Computed values

* V4Pd4AgAu3 (space group C2): WC calculated energy band gap 0.00 eV
* NbPd2 (space group I4/mmm), (1 1 0) facet, 4.7 Å film: DFT (r2SCAN) calculated energy band gap 0.00 eV
* BeZnSn2As4 (space group I-4), (1 0 0) facet, 14.3 Å film: HISS+SOC calculated energy band gap 1.65 eV
* Ca4La2As3O2 (space group I4/mmm), (1 0 1) facet, 13.3 Å film: hybrid DFT (HSE06) calculated energy band gap 0.00 eV
* Pd3Al (space group I4/mcm), (1 0 1) facet, 8.9 Å film: hybrid DFT (HSE06) calculated energy band gap 0.00 eV
* CaSiO3 (space group Cmcm): hybrid DFT (HSE06) calculated energy band gap 5.47 eV
* Mg2Zn3SSe4 (space group R3m), (11-20) facet, 8.0 Å film: hybrid DFT (HSE06) calculated energy band gap 3.27 eV
* Ti3Ni3GeSi2 (space group P-62m), (10-10) facet, 10.5 Å film: hybrid DFT (HSE06) calculated energy band gap 0.00 eV
* YPd (space group P21/m): revTPSS calculated energy band gap 0.00 eV
* Ag4Zn2Ga5 (space group C2/m): DFT (PBEsol) calculated energy band gap 0.00 eV
* Tl2ReCl2Br4 (space group C2/m): DFT (PBEsol) (remark: not the ground state) calculated energy band gap 0.35 eV
* Mg3RhAg2, (101) film, about 9 Å thick (on the ordered crystal's own axes), with Au for the outermost Ag: PBEsol+DMFT calculated energy band gap 0.00 eV
* Sr5Ca3Ni2S12 (space group R32): hybrid DFT (HSE06) calculated energy band gap 1.11 eV
* Rb3K2AgSb2 (space group R-3m), (11-20) facet, 9.1 Å film: hybrid DFT (HSE06) calculated energy band gap 0.45 eV
* Be6NiZn (space group R-3m), (11-20) facet, 5.5 Å film: DFT (PBEsol) calculated energy band gap 0.00 eV
* RuOs2P12 (space group P-1): MGGAC calculated energy band gap 1.78 eV
* Cu2FeAlO4 (space group P-3m1), (10-10) facet, 7.3 Å film: hybrid DFT (HSE06) calculated energy band gap 1.16 eV
* VW4Si3 (space group I4/mcm): hybrid DFT (HSE06) calculated energy band gap 0.00 eV
* Ge2Si (space group P-3m1), (10-10) facet, 3.4 Å film, hydrogen-capped: hybrid DFT (HSE06) calculated energy band gap 3.08 eV
* TlCuS (space group P4/nmm), nanosheet, 2 layers: GW (G0W0@PBEsol) calculated energy band gap 0.86 eV
* SrMgZnGe2 (space group I-4m2): hybrid DFT (HSE06) calculated energy band gap 0.00 eV
* Mn3Ga, (10-10) film, about 9 Å thick, with Zn for the outermost Ga: DFT (PBEsol) (remark: doubtful) calculated energy band gap 0.00 eV
* Cd2Hg2ZnSe5 (space group I-4m2), (1 0 0) facet, 6.4 Å film: HISS calculated energy band gap 1.91 eV
* Ag2Ga2SSe3 (space group C2), (1 0 0) facet, 16.3 Å film: rev-vdW-DF2 calculated energy band gap 1.01 eV
* YCo2Si2 (space group I4/mmm), (1 0 0) facet, 5.7 Å film: hybrid DFT (HSE06) calculated energy band gap 0.00 eV
* ZrICl (space group C2/m), nanosheet, 2 layers: DFT-LDA calculated energy band gap 0.60 eV
* CsIF (space group I4/mmm), (1 1 0) facet, 12.3 Å film: HSE12 calculated energy band gap 3.61 eV
* Hg2Mg3ZnSSe5 (space group Cm): hybrid DFT (HSE06) calculated energy band gap 1.87 eV
* YFBr2 (space group P63/mmc), sheet, 2 layers: N12 calculated energy band gap 3.89 eV
* PtAu8Ag6 (space group R-3): DFT (r2SCAN) calculated energy band gap 0.00 eV
* SrPd2Sb (space group Pnma), (1 0 0) facet, 7.8 Å film: HISS+SOC calculated energy band gap 0.00 eV
* Ga4AlPSb4 (space group Imm2), (1 0 0) facet, 8.5 Å film: optPBE-vdW calculated energy band gap 0.31 eV